Calculated properties

Within B3LYP-D4/C-PCM, the first intermediate in the aqueous oxidation of the Si-P bond of SiH2(OH)-PH2 (a cluster model of phosphorus-doped silicon) by H2O2 (3 further explicit waters, etchant at 1 mol/L, multistep oxidation; at this point: adduct) is found to have a r(Si–P_leaving) of 2.305 Å.
Within B3LYP-D4/C-PCM, the second transition state in the aqueous cleavage of the Si-P bond of SiH2(OH)-PH2 (a cluster model of phosphorus-doped silicon) by F⁻ (3 further explicit waters, etchant at 1 mol/L, associative path; at this point: Si-P breaks) is found to have a r(Si–P_leaving) of 3.207 Å and a magnitude of the imaginary vibrational frequency of 63 cm-1.